First-principles data

compound  symmetry  experiment  theory  ε_s
triclinic AgVP2Se6  P1  -  r2SCAN+rVV10 and HSE06  10.2
monoclinic CsEuAsS3  P21/c  -  r2SCAN+rVV10 and HSE06  10.2
monoclinic Sr2BiScO6  P21/c  -  r2SCAN meta-GGA  20.7
tetragonal CsMnF4  P4/n  -  r2SCAN+U and HSE06  7.1
orthorhombic K2CdPb  Cmcm  -  r2SCAN meta-GGA  18.3
orthorhombic Y2SeS2  Immm  -  r2SCAN and r2SCAN+rVV10  13.1
Cs2NaAl3F12  R-3m  -  r2SCAN meta-GGA  7.0
trigonal Ni2MnF6  P-31m  -  r2SCAN+U and HSE06  5.9
tetragonal Mg3MnTe4  P-4m2  -  r2SCAN+rVV10 and PBEsol+U  8.1
calcium ferrite-type CaAl2O4  Pnma  -  r2SCAN meta-GGA  11.2
orthorhombic SmAlO3  -  static permittivity = 20 (perovskite, ceramic, at microwave frequency)  r2SCAN meta-GGA  19.2
monoclinic NaPr2(SO4)2F3  C2/c  -  r2SCAN meta-GGA  9.3
rhombohedral Sr3CaRhO6  R-3c  -  PBEsol+U  15.6
orthorhombic Bi2ZnB2O7  Pba2  static permittivity = 18.3 (orthorhombic, single crystal, 298 K, component eps33, constant stress)  r2SCAN meta-GGA  19.8
orthorhombic La2SnS5  Pbam  -  r2SCAN meta-GGA  24.5
tetragonal CsIn3  I-4m2  -  r2SCAN meta-GGA  41.0
Sr2InRuO6  P21/c  -  r2SCAN and HSE06  20.0
tetragonal Y2CuO4  I4/mmm  -  r2SCAN and HSE06  18.1
rhombohedral Ti2FeNiSb2  R3m  -  r2SCAN meta-GGA  31.4
La3AlTe6  Cmc21  -  r2SCAN and r2SCAN+rVV10  13.6
trigonal WMoSe2S2  P-3m1  -  r2SCAN and r2SCAN+rVV10  12.0
BaB5O7F3  Cmc21  -  r2SCAN meta-GGA  4.8
monoclinic Eu3(BO3)2  C2/c  -  r2SCAN and HSE06  9.3
tetragonal KNaNdTaO5  P4/nmm  -  r2SCAN meta-GGA  12.3
triclinic PdAu2F6  P-1  -  r2SCAN and r2SCAN+rVV10  8.3
tetragonal Mn(AsF6)2  I-42d  -  r2SCAN+U and HSE06  4.5
ilmenite-type MnSnO3  -  -  r2SCAN+U and HSE06  12.1
monoclinic ZnGe(PO4)2  C2/m  -  r2SCAN meta-GGA  12.5
YAuTe2  Cm  -  r2SCAN and r2SCAN+rVV10  18.1
alpha-AgSO4  C2/c  -  r2SCAN and HSE06  9.0
Mg5ZnN4  Pmmn  -  r2SCAN meta-GGA  14.0
tetragonal MgCdO2  I-42d  -  r2SCAN meta-GGA  7.7